DFT results

crystal  symmetry  system  method  remark  result
TiMoN  P4/nmm  -  r2SCAN+SOC  -  average DOS within approximately ±0.2 eV of the Fermi level 0.559 states/eV per atom
antifluorite Sr2Si  -  +1.6% biaxial strain in the (001) plane, other dimensions held  DFT (r2SCAN)  -  computed band gap 0.5 eV
SrAgO2  P4/mmm  -  hybrid DFT (HSE06)  without LO-TO splitting  top zone-centre optical mode 558 cm^-1
CaGaH5  P21  +1% biaxial strain in the (001) plane  DFT (r2SCAN)  -  average volume per atom 11 Å³/atom
Ag3PS4  Pmn21  +1% biaxial strain in the (100) plane, other dimensions held  DFT (r2SCAN)  -  ε(0) 9
BaMg6Al2  P4/mmm  -  DFT-PBEsol  -  lowest q = 0 optical phonon frequency ν_opt (minus sign if imaginary) 95.40 cm^-1; ab-plane electron-phonon resistivity at 300 K 13.96 micro-ohm cm; phonon resistivity ρph parallel to c at T = 300 K 13.70 micro-ohm cm; EPC constant λ 0.303; conduction-electron mean free path at 300 K 12.74 nm
Ti3CuAl2  P4/mmm  -  MACE-MPA-0 (machine-learned potential)  -  average volume per atom 16 Å³/atom
ErFe2Si2  I4/mmm  +2% biaxial strain in the (001) plane, other dimensions held  DFT (r2SCAN)  doubtful  average DOS within approximately ±0.2 eV of the Fermi level 0.913 states/eV per atom; strain energy per atom 10.38 meV/atom; average in-plane stress (tensile positive) 6.216 GPa
RbNaZnO2  C2/c  on the lattice of KNaZnO2  DD-r2SCANH  -  computed band gap 5.2 eV
La2Co2PbSi  P4mm  -  MACE-MPA-0 (machine-learned potential)  -  bulk modulus 59 GPa
LaNiPtGa  R3m  -  SevenNet-0 (machine-learned potential)  -  lowest q = 0 optical phonon frequency ν_opt (minus sign if imaginary) 67.39 cm^-1
PNO2F6  C2/m  at 1 GPa  r2SCAN+rVV10  -  computed band gap 4.3 eV